{"formula": "crystalline Si(001) with a nitrided SiO₂ overlayer", "case": "Si atom (bonded to 1 H at 1.50 Å, 1 N at 1.75 Å and 2 Si at 2.33 to 2.35 Å; bonded to the added H; 1.3 Å into the Si from the interface) at a regular Si-Si bond with added H (charge -1; 1.2 Å into the Si from the interface) in a stack", "xc": "PBEsol ΔSCF on HSE06 geometries", "remark": "atoms' shifts narrowly missed their lab check; one small model of the interface; atoms move off their sites; the frozen core made Si's shifts 12% too large in test molecules", "change in the same atom's Si 2p binding energy on introducing the defect [eV]": -0.42, "Si 2p chemical shift due to initial-state effects, relative to the same atom in the defect-free system [eV]": -0.67, "final-state (screening) contribution to the Si 2p binding energy shift relative to the same atom in the defect-free structure [eV]": 0.25}
{"formula": "β-Ga2O3 (C2/m) with La on 8.33% of the Ga sites (3.2×10²¹ cm⁻³)", "case": "periodic array of neutral dopants, site beside 6 O, at the undoped r2SCAN lattice, no spin-orbit coupling", "xc": "LAK on r²SCAN geometries", "remark": "not checked against measurements", "calculated energy gap of the pure host crystal [eV]": 3.246}
{"formula": "free-standing HfO₂ slab (parent phase: antipolar orthorhombic Pbca, orientation: (010), cation layers: 6)", "case": "indices for (a, b, c) = (10.0, 5.2, 5.0) Å, 5 H₂O(ads) per 50 Å² on each side", "xc": "one-shot HSE06 on r²SCAN+rVV10 orbitals and geometries", "remark": "the same calculation in r2SCAN+rVV10 missed its lab check", "E_surf (mean of both faces, relative to the crystal and free H2O at 0 K) [J/m²]": -0.1, "energy of adsorption on the initially bare film, per H₂O (negative when energetically favoured) [eV]": -1.191}
{"formula": "H-covered Si(001)-2×1", "case": "reaction SnCl4(g) + H* → SnCl3* + HCl(g) (exchange with a surface group; the two bonds swap partners) at a surface Ge atom next to Ge, 2.36 nm² cell", "xc": "r²SCAN+rVV10", "remark": "not checked against measurements; other bonds change too", "overall reaction energy, from separated reactants to separated products [eV]": -0.49, "energy of the adsorbed products relative to the separated reactants, before desorption [eV]": -0.77, "ΔE_des of the gaseous product [eV]": 0.28}
{"formula": "one absorbed water molecule (undissociated or split into a hydroxyl pair) in an amorphous oxide with cation ratio In:Ga:Zn = 3:2:1", "case": "at a site beside a void where it rests at charge 0 as two hydroxyls, with O bonded to In at 2.19 Å, In at 2.27 Å, In at 2.38 Å, and O bonded to Ga at 1.96 Å, Ga at 2.02 Å, Fermi level at the conduction band minimum, against water vapour", "xc": "DD-PBE0", "remark": "a learned potential made the glass; not checked against measurements, and a related check on crystals missed; without dispersion; one site in one model", "energy of formation for charge state 0 [eV]": -0.25}
{"formula": "bare Mo(110)", "case": "MoCl5 adsorbed on a full inhibitor layer of trimethoxy(phenyl)silane (bound by SiPh(OMe)3 → SiC9H13O3* + ½ H2; 1.3 per nm²), 1.54 nm² cell", "xc": "optB88-vdW//r²SCAN+rVV10", "remark": "not checked against measurements", "adsorption energy for molecular (undissociated) adsorption, negative if favorable [eV]": -3.61}
{"formula": "HfO₂ (polar orthorhombic Pca2₁) doped with Mg on 3.12% of the cation sublattice and charge-balanced by vacancies on 1.56% of O sites", "case": "epitaxial constraint: polar phase (001), biaxial strain +3%, orientation of lowest energy for this phase, 1 SQS, Hf₃₁MgO₆₃", "xc": "DFT (LDA)", "remark": "not checked against measurements", "short lattice constant of the pseudocubic cell [Å]": 4.880, "intermediate pseudocubic lattice parameter [Å]": 5.124, "longest pseudocubic lattice parameter [Å]": 5.329}
{"formula": "borophosphosilicate glass (BPSG) with 3 B and 2 P atoms per 14 Si atoms (Si₂₈B₆P₄O₇₅ cell)", "case": "one Ne atom, static structure, most stable location in one simulation box, center-to-nearest-atom distance in undisturbed glass: 3.05 Å, shortest contact: Ne···O 3.05 Å", "xc": "r²SCAN+rVV10", "remark": "the glass is a bond-switching model", "guest harm. vib. freq. (highest, glass fixed) [1/cm]": 60, "2nd highest harmonic frequency from the guest-only partial Hessian [1/cm]": 60, "3rd highest harmonic frequency from the guest-only partial Hessian [1/cm]": 30}
{"formula": "process e⁻ + Ge(NH₂)₂ → Ge(NH₂)⁻ + NH₂ (DEA, gas phase)", "xc": "B2GP-PLYP-D3(BJ)//ωB97X-D3(BJ)", "remark": "not checked against measurements", "thermochemical threshold at 0 K [eV]": 3.43}
{"formula": "TiN(111) capped by 1 ML O in the next-layer N positions, with one in three O bearing H", "case": "reaction O-H* + Ru(tmm)(CO)3 → O-Ru(CO)3(tmm·H)* (Ru(tmm)(CO)3 = tricarbonyl(trimethylenemethane)ruthenium) at a full inhibitor layer of trimethoxy(propyl)silane (bound by Si(nPr)(OMe)3 + H* → SiC5H13O2* + CH4O; 1.8 per nm²), less one molecule per cell,, surface cell area 1.62 nm²", "xc": "optB88-vdW//r²SCAN+rVV10", "remark": "not checked against measurements; from a constrained structure, not a true saddle", "transition-state energy referenced to the reactants at infinite separation [eV]": -0.66, "activation energy E_a referenced to the adsorbed state [eV]": 0.33, "change in transition-state energy due to the inhibitor (inhibited − uninhibited, most favorable site on each) [eV]": -1.30}
{"formula": "amorphous oxide of In and Zn in the atomic ratio 1:1", "case": "O atom (bonded to 1 In and 3 Zn; to 2 In and 2 Zn without the defect; 3.06 Å from the defect) at an O vacancy holding one H (charge +1; as H on metal; the missing O was bonded to 1 In and 3 Zn; nearest metals Zn at 1.9 Å, Zn at 2.0 Å, Zn at 2.2 Å, In at 2.4 Å and Zn at 3.0 Å)", "xc": "LAK on r²SCAN geometries", "remark": "such values missed their lab check; a learned potential made the glass", "¹⁷O quadrupolar coupling constant C_Q [MHz]": 1.85}
{"formula": "Mg-Ta co-doped wurtzite AlN with 16.7% Mg and 8.33% Ta on the cation sites", "case": "ε = +3% (biaxial), (0001) film, Al₃₆Mg₈Ta₄N₄₈ SQS supercell, collective wurtzite-to-wurtzite inversion via the layered-hexagonal geometry", "xc": "r²SCAN+rVV10", "remark": "not checked against measurements", "polarization switching barrier [meV per formula unit]": 120.7, "energy of the switched state relative to the initial state, with the dopant sites unchanged [meV per formula unit]": 6.1, "spontaneous polarization P_s (half the switched charge along c) [μC/cm²]": 110.8}
{"formula": "amorphous SiO2 with 4.1 OH per nm²", "case": "Mo(CO)6 adsorbed on a full inhibitor layer of methanesulfonic acid (bound by MeSO3H + OH* → CH3SO3* + H2O; 3.4 per nm²), 1.45 nm² cell", "xc": "transition-state theory on rev-vdW-DF2//r²SCAN+rVV10", "remark": "not checked against measurements; one patch of a glass that a learned potential made; the slab has a lower form; with estimated vibrations", "Arrhenius activation energy of molecular desorption at 250 °C [eV]": 0.37, "log10 k_des (k_des in s⁻¹) for desorption of the intact molecule at 150 °C": 12.0, "log10 k_des (k_des in s⁻¹) for desorption of the intact molecule at 250 °C": 12.8}
{"formula": "clean Ru(0001)", "case": "ordered monolayer of the thiol C11H24S (R-SH → RS* + ½ H2, R = undecyl)", "xc": "r²SCAN+rVV10 on rev-vdW-DF2 geometries", "remark": "this kind of calculation missed its lab check", "optimal packing density among 3.97, 4.54 and 5.29 (lowest energy per molecule) [molecules/nm²]": 3.97}
{"formula": "HCOO adsorbed on Rh(111) precovered with 1.9 (Cp) per nm²", "case": "1.57 nm² cell", "xc": "rev-vdW-DF2", "net adsorbate charge (Bader partitioning of the electron density) [e]": -0.59, "ΔΦ (after minus before adsorption) [eV]": -0.06, "harmonic ν_max of the adsorbate [1/cm]": 2902}
{"formula": "bilayer of α-In2Se3-type Ga2S3 (fourfold side down) on α-In2Se3-type Ga2S3 (fourfold side up) sliding from AcBbA BaAcB to AcBbA CbBaC stacking", "case": "registry given bottom first, anions in caps", "xc": "r²SCAN+rVV10", "remark": "not checked against measurements; a change to the β form may be easier than sliding", "sliding barrier (out of AcBbA BaAcB stacking) [meV per unit cell]": 15.01, "sliding barrier per area (out of AcBbA BaAcB stacking) [meV/Å²]": 1.343, "sliding barrier (out of AcBbA CbBaC stacking) [meV per unit cell]": 13.29}
{"formula": "atomic Br adsorbed on Mo/N-terminated β-Mo2N(001)", "xc": "detailed balance with unit sticking on rev-vdW-DF2", "remark": "this method missed its lab check on binding energies", "log10 k_des (s⁻¹) at 200 °C": -28.2, "log10 k_des (s⁻¹) at 300 °C": -20.9, "log10 k_des (s⁻¹) at 400 °C": -15.7}
{"formula": "Si–N bond cleavage in Si(NH₂)₃-N(CH₃)₂ (a cluster model of SiCN) by H₃PO₄ in aqueous solution", "case": "3 additional explicit water molecules, 1 M etchant, associative mechanism", "xc": "ωB97M-V/SMD//B3LYP-D4", "remark": "this method missed its lab check; probably overstates the barrier, as another protonated group would leave first; ωB97M-V's Si-N barriers are far below those from measured etch rates", "electronic part (gas phase) of the Gibbs activation barrier at 25 °C [kJ mol⁻¹]": 66.8, "implicit solvation contribution to the free energy barrier at 25 °C [kJ mol⁻¹]": -7.9, "ΔZPVE term in ΔG‡ (25 °C) [kJ mol⁻¹]": -8.6, "thermal enthalpy part of the Gibbs energy barrier at 25 °C [kJ mol⁻¹]": 0.4, "ΔG‡ − ΔH‡ at 25 °C (entropic term, −TΔS‡) [kJ mol⁻¹]": -2.3}
{"formula": "substitutional H on an O site (H_O) in low-density amorphous InGaZnO₄ (4.75 g/cm³)", "case": "q = +1, H–In = 1.80 Å, nearest O at 2.86 Å from H", "xc": "DFT-r2SCAN", "remark": "a learned potential made the glass; this method's wavenumbers just missed their lab check", "top harmonic frequency among the H vibrations [1/cm]": 1481, "H Bader charge [e]": -0.43}
{"formula": "4H-SiC", "sg": "No. 186", "case": "N_C-Hᵢ pair, C_k site, net magnetic moment 0 μB when the charge is +2 and 1 μB when it is +1", "xc": "HISS", "remark": "it has rearranged away from the named sites; one charge is never the lowest (negative U); the pair isn't bound at some charges", "configuration coordinate displacement ΔQ for the +2/+1 transition [amu^½ Å]": 1.73, "largest single-atom relaxation between charge states +2 and +1 [Å]": 1.22}
{"formula": "(2̄03) TB in β-Ga₂O₃", "xc": "DFT-r2SCAN", "remark": "may depend on the cell's size", "radius of the largest sphere that contains no nucleus [Å]": 2.16}
{"formula": "Cu Σ5 (001) twist GB (fcc) with Cl", "case": "solute at the Cu site with the most free volume, 1 atom per 0.64 nm²", "xc": "DFT-r2SCAN", "remark": "this method missed its lab check", "energy of the segregated solute minus that of the solute on a substitutional site in bulk Cu [eV]": -0.72}
{"formula": "β-Si₃N₄(0001) (NH₂: 6.0/nm², NH: 6.0/nm²)", "case": "reaction N-H* + SiH2Cl2 → N-SiHCl2* + H2 (first ligand exchange), cell area 1.50 nm²", "xc": "HSE06-D3(BJ)//r²SCAN+rVV10 with a ωB97M-V cluster correction", "remark": "not checked against measurements; other bonds change too", "energy of the separated products relative to the separated reactants [eV]": -1.07, "reaction energy ΔE_r before product desorption, referenced to the separated reactants [eV]": -1.14, "energy required to desorb the gaseous product [eV]": 0.07}
{"formula": "a-Al₂O₃ with a surface OH coverage of 7.2 per nm²", "case": "reaction OH* + aniline → NHPh* + H2O, surface cell area 1.11 nm²", "xc": "r²SCAN+rVV10", "remark": "one patch of a glass that a learned potential made; the slab has a lower form", "transition-state Bader charge of the reacting Al atom [e]": 2.58, "transition-state Bader charge of the reacting O atom [e]": -1.30, "transition-state Bader charge of the reacting N atom [e]": -1.43, "transition-state Bader charge of the reacting H atom [e]": 0.56}
{"formula": "gas-phase reaction Si(NHiPr)(NMe2)3 → SiH(NMe2)3 + HN=CMe2", "xc": "CCSD(T)//PBE0-D3(BJ)", "remark": "not checked against measurements", "one-step enthalpic barrier at 298 K [kJ mol⁻¹]": 308.5}
{"formula": "interstitial O near the interface of amorphous Al2O3 on amorphous InGaZnO4", "case": "2.3 Å into the amorphous InGaZnO4 from interface 1, bonded to 2 O at charge +2, bonded to 2 Ga + 1 Zn at charge -2", "xc": "DFT-r2SCAN", "remark": "one site in one model; includes a wider rearrangement of the stack; the defect moves or rebonds away from this site; the same calculation in HSE06 missed its lab check", "effective U for charge state +1 [eV]": -0.20}
{"formula": "gaseous SiHI2", "xc": "ωB97X-D3(BJ)", "net dipole moment [D]": 0.62}
{"formula": "InFI + I⁻ channel of DEA to gaseous InFI₂", "xc": "r²SCAN-D4//ωB97X-D3(BJ)", "remark": "not checked against measurements", "thermochemical threshold at 0 K [eV]": -0.50}
{"formula": "antiperovskite PbLa₃C", "case": "r2SCAN-optimized geometry", "xc": "DFT-PBEsol", "Sharvin conductance per unit area through the (001) plane [×10¹⁵ S/m²]": 0.284, "Sharvin conductance per unit area through the (110) plane [×10¹⁵ S/m²]": 0.290, "Sharvin conductance per unit area through the (111) plane [×10¹⁵ S/m²]": 0.297}
{"formula": "aqueous-phase hydrolysis of the Ge-S linkage by H₃O⁺ in the GeH₂(OH)-SGeH₃ cluster representing GeS₂", "case": "3 additional explicit water molecules, 1 M etchant, direct pathway without adduct formation", "xc": "r²SCAN-D4/SMD//B3LYP-D4", "remark": "this method missed its lab check; probably too high, as the hydronium must stay beside the bond", "Gibbs energy of activation at 25 °C taken as the largest increase from the reactants or any preceding minimum [kJ mol⁻¹]": 90.2, "log10 of the Eyring rate constant per bond (s⁻¹) at 25 °C and 1 M etchant": -3.0}
{"formula": "the reaction SiCl3F* → SiCl2F* + Cl* on Si-terminated hexagonal MoSi2(10-11)", "xc": "harmonic transition-state theory on rev-vdW-DF2", "remark": "this method missed its lab check on barriers", "log10 k_f(200 °C) in s⁻¹": 3.7, "log10 k_f(300 °C) in s⁻¹": 5.2, "log10 k_f(400 °C) in s⁻¹": 6.2, "log10 of the backward rate constant in site⁻¹ s⁻¹ at 300 °C and unit coverages": -1.8, "log10 of the reaction probability per gas-surface collision at 300 °C": -7.7}
{"formula": "gas-phase dissociative electron attachment e⁻ + HfMeCl2 → HfMeCl⁻ + Cl", "xc": "ωB97M-V//ωB97X-D3(BJ)", "remark": "not checked against measurements", "thermochemical threshold at 0 K [eV]": 4.42}